r2SCAN+rVV10 run on TeO2F2 [P4/mmm] finished: atomic volume = 17.9 Å³/atom
r2SCAN+rVV10 run on HgOsCl5 [P-1] finished: atomic volume = 25.3 Å³/atom